Simulation summary

bare Al(111), ordered monolayer of the phosphonic acid C12H27O3P (R-PO(OH)2 → RPO3H* + ½ H2, R = dodecyl), 4.15 molecules per nm², 2 per cell / optB88-vdW on rev-vdW-DF2 geometries (remark: not checked against measurements; a thicker slab binds a little more weakly) / average reaction energy per adsorbate (uncoated surface and gas as reference, negative = favourable) -3.98 eV